Calculated properties

Task: estimate the transition-state theory on r2SCAN+rVV10 result for the reaction O-AlMe2* + N2O → O-AlMe(OMe)* + N2 (oxidant's insertion; following O-H* + AlMe3 → O-AlMe2* + CH4; the grafted Al is bonded to one O and one OH of the surface) on α-cristobalite SiO₂(101) surface with a single-silanol density of 4.9 nm⁻² (surface supercell of 1.63 nm²) (remark: not checked against measurements).
Answer: log10[k(300 °C)/s⁻¹], starting from the adsorbed state -1.4 and log10[k(400 °C)/s⁻¹], starting from the adsorbed state 0.8

Q: What does transition-state theory on rev-vdW-DF2//r2SCAN+rVV10 give for the reaction Si-H* + Si2Cl6 → Si-Si(SiCl3)Cl2* + HCl (ligand exchange on a hydrogen-ended surface; SiCl3 = trichlorosilyl) on Si(100)-(2×1), with one H on each dimer atom (1.18 nm² cell) (remark: not checked against measurements)?
A: The log10[k(300 °C)/s⁻¹], starting from the adsorbed state is -1.6 and the log10[k(400 °C)/s⁻¹], starting from the adsorbed state is 0.6.

Task: estimate the transition-state theory on HSE06-D3(BJ)//r2SCAN+rVV10 result for the etch step (*Ge)2(*SiH)GeH + H2O(g) + H2O(g) → (*Ge)2(*SiH)Ge(OH) + H2(g) + H2O(g) (H2O replacing H, with a second H2O as the proton's relay) on Si₀.₅Ge₀.₅(100)-(2×1) with its dimer atoms each bearing one H (cell area 1.22 nm²) (remark: r2SCAN+rVV10 missed its lab check on barriers; one random arrangement of the alloy).
Answer: log10 of the kinetic constant in s⁻¹ for the adsorbed molecule passing over the barrier at 25 °C -17.3, log10 of the kinetic constant in s⁻¹ for the adsorbed molecule passing over the barrier at 250 °C -5.5 and log10 of the kinetic constant in s⁻¹ for the adsorbed molecule passing over the barrier at 600 °C 0.7

Task: estimate the transition-state theory on ωB97M-V//r2SCAN+rVV10 result for the reaction N-MoF5* + NH3 + NH3 → N-MoF4(NH2)* + NH3·HF (co-reactant's ligand exchange; following N-H* + MoF6 → N-MoF5* + HF; the grafted Mo is bonded to one N of the surface; one surface proton has also moved) on beta-Si₃N₄ (0001) surface, 6.0 NH₂/nm² + 6.0 NH/nm² (surface supercell of 1.50 nm²) (remark: r2SCAN+rVV10 missed its lab check on barriers; the products lie above the transition state; the relay never takes the proton).
Answer: log10[k(100 °C)/s⁻¹], starting from the adsorbed state 1.7, log10[k(200 °C)/s⁻¹], starting from the adsorbed state 3.8, log10[k(300 °C)/s⁻¹], starting from the adsorbed state 5.2 and log10[k(400 °C)/s⁻¹], starting from the adsorbed state 6.1

Q: What does transition-state theory on HSE06-D3(BJ)//r2SCAN+rVV10 give for the ligand transfer F* + BCl3 → Cl* + BFCl2, which hands Cl to a top La atom (originally bonded to 9 F) on LaF3(0001) (1.33 nm² cell) (remark: r2SCAN+rVV10 missed its lab check on barriers; the products lie above the transition state)?
A: The log10 of the kinetic constant in s⁻¹ for the adsorbed molecule passing over the barrier at 150 °C is 7.6, the log10 of the kinetic constant in s⁻¹ for the adsorbed molecule passing over the barrier at 250 °C is 8.6 and the log10 of the kinetic constant in s⁻¹ for the adsorbed molecule passing over the barrier at 350 °C is 9.2.